Relaxed structures from a DFT study of the reaction Cl* + H* → HCl(g) (recombinative desorption) at two bonded surface atoms (In-Cl and P-H) on otherwise clean InP(111)A-2×2

They can include metastable forms and reference structures, such as a clean host or a free molecule. Learned potentials proposed many of the starting structures, and made any amorphous part.

A slab (ClH10In45P48), relaxed in r2SCAN+rVV10 with the first 33 atoms held:
104
Lattice="14.4172 0 0 7.2086 12.4857 0 0 0 27.5" pbc="T T F"
H 7.209 0 6
H 3.604 2.081 6
H 10.813 2.081 6
H 14.417 4.162 6
H 3.604 6.243 6
H 10.813 6.243 6
H 7.209 8.324 6
H 10.813 10.405 6
H 18.022 10.405 6
P 0 0 7.43
P 7.209 0 7.43
P 3.604 2.081 7.43
P 10.813 2.081 7.43
P 7.209 4.162 7.43
P 14.417 4.162 7.43
P 3.604 6.243 7.43
P 10.813 6.243 7.43
P 7.209 8.324 7.43
P 14.417 8.324 7.43
P 10.813 10.405 7.43
P 18.022 10.405 7.43
In 2.403 0 8.28
In 9.611 0 8.28
In 6.007 2.081 8.28
In 13.216 2.081 8.28
In 2.403 4.162 8.28
In 9.611 4.162 8.28
In 6.007 6.243 8.28
In 13.216 6.243 8.28
In 9.611 8.324 8.28
In 16.82 8.324 8.28
In 6.007 10.405 8.28
In 13.216 10.405 8.28
P 9.611 -0.001 10.8
P 5.969 2.032 10.832
P 13.187 2.132 10.835
P 2.402 4.162 10.8
P 9.67 4.162 10.835
P 13.191 6.202 10.831
P 5.98 6.29 10.836
P 9.613 8.323 10.8
P 16.879 8.326 10.835
P 5.982 10.348 10.833
P 13.185 10.454 10.835
P 9.667 12.484 10.836
In 1.191 2.061 11.632
In 8.389 2.101 11.616
In 4.826 4.164 11.642
In 8.401 6.224 11.636
In 15.61 6.263 11.63
In 12.035 8.326 11.643
In 8.401 10.421 11.635
In 15.604 10.385 11.634
In 19.25 12.479 11.618
In 12.021 4.174 11.802
In 4.807 8.32 11.813
In 12.013 12.484 11.815
P 1.21 2.091 14.191
P 8.39 2.069 14.172
P 4.803 4.162 14.196
P 15.629 6.239 14.185
P 8.423 6.252 14.19
P 11.989 8.299 14.193
P 8.42 10.385 14.194
P 15.615 10.413 14.192
P 19.218 12.469 14.176
P 12.03 4.185 14.328
P 4.808 8.319 14.338
P 12.008 12.482 14.339
In 10.791 2.064 14.989
In 7.224 4.172 15.028
In 14.402 8.32 15.007
In 7.217 12.479 14.996
In 3.588 2.119 15.138
In 14.471 4.17 15.131
In 3.584 6.204 15.141
In 7.252 8.313 15.143
In 10.801 10.353 15.137
In 17.994 10.432 15.122
In 14.449 12.484 15.14
In 10.774 6.258 15.193
P 10.848 2.214 17.551
P 7.162 4.168 17.6
P 14.406 8.316 17.608
P 7.246 12.419 17.611
P 7.488 0.021 17.722
P 3.43 2.345 17.723
P 14.777 4.216 17.714
P 17.848 6.006 17.725
P 10.669 6.553 17.73
P 7.509 8.301 17.729
P 10.677 10.134 17.724
P 17.876 10.666 17.709
In 5.894 1.946 17.833
In 13.346 2.194 17.84
In 13.097 6.073 17.837
In 5.893 6.391 17.821
In 16.972 8.337 17.798
In 5.904 10.199 17.805
In 13.139 10.553 17.806
In 9.84 12.474 17.799
H 10.339 0.997 18.067
In 9.617 4.349 18.373
Cl 9.58 4.021 20.742
